With DFT-r2SCAN, we obtain for Sr2IrCu (R3m) an average DOS within approximately ±0.2 eV of the Fermi level of 0.561 states/eV per atom, a mean Fermi speed of 2.618 10⁵ m/s, a G_VRH of 12.64 GPa, a Hill Young's modulus EH of 33.20 GPa, a c11 of 85.95 GPa and a c12 of 32.90 GPa.
With DFT-HSE06, we obtain for Zr2CuAl2 (P4/mbm) (in the Zr2AuAl2 lattice) an average DOS within approximately ±0.2 eV of the Fermi level of 0.350 states/eV per atom.
With MN15-L, we obtain for Co2MnNiB2 (Fmm2) ([001], [100] shear strain component = +2.25%) (remark: doubtful) an average DOS within approximately ±0.2 eV of the Fermi level of 0.789 states/eV per atom, a spin polarization ratio near the Fermi energy of 38.16 % and a max. atomic spin moment ms of 3.757 μ_B.
With PBEsol+SOC, we obtain for ordered InSb0.25P0.75 (Pm-3m) (in the In4SbAs3 lattice) an average DOS within approximately ±0.2 eV of the Fermi level of 0.606 states/eV per atom.
Calculations on ordered Mg0.5Zn0.5Zr2 (P4/mmm) with LDA (VWN) yield an average DOS within approximately ±0.2 eV of the Fermi level of 1.032 states/eV per atom.
Calculations on In2GaN2As (P3m1) with DFT-r2SCAN yield an average DOS within approximately ±0.2 eV of the Fermi level of 0.172 states/eV per atom.
With DFT-PBEsol, we obtain for MgTiIrPt (I-4m2) an average DOS within approximately ±0.2 eV of the Fermi level of 0.295 states/eV per atom, a mean Fermi speed of 6.292 10⁵ m/s, a G_VRH of 92.77 GPa, a Hill Young's modulus EH of 240.6 GPa, a c11 of 284.0 GPa and a c12 of 153.1 GPa.
Calculations on ordered Ga0.25Al0.75 (Cmmm) with PBEsol+D3(BJ) yield an average DOS within approximately ±0.2 eV of the Fermi level of 0.381 states/eV per atom.
With HSE06+D3(BJ), we obtain for NbBSe (R-3m) (+1.5% axial strain in the [1-100] direction) an average DOS within approximately ±0.2 eV of the Fermi level of 0.165 states/eV per atom, an E_strain of 2.812 meV atom⁻¹ and a uniaxial normal stress (compression negative) of 4.409 GPa.
Calculations on Fe3CoPd2 (P4/mmm) with rVV10 yield an average DOS within approximately ±0.2 eV of the Fermi level of 0.926 states/eV per atom, a spin polarization ratio near the Fermi energy of -69.72 % and a max. atomic spin moment ms of 2.880 μ_B.
Calculations on PtAl3 (R-3m) with DFT-PBEsol yield an average DOS within approximately ±0.2 eV of the Fermi level of 0.292 states/eV per atom and a mean Fermi speed of 7.071 10⁵ m/s.
Calculations on C54 TiSi2 (-1.2% axial strain in the [001] direction) with DFT-PBEsol yield an average DOS within approximately ±0.2 eV of the Fermi level of 0.360 states/eV per atom, an orientationally averaged unscreened plasma frequency of 5.177 eV, a mean ρ0 × λ over crystal directions of 12.13 10⁻¹⁶ Ω m² and a uniaxial normal stress (compression negative) of -4.801 GPa. Experimentally, unstrained TiSi2 (Fddd) has a plasma energy of 4.2 eV (optical).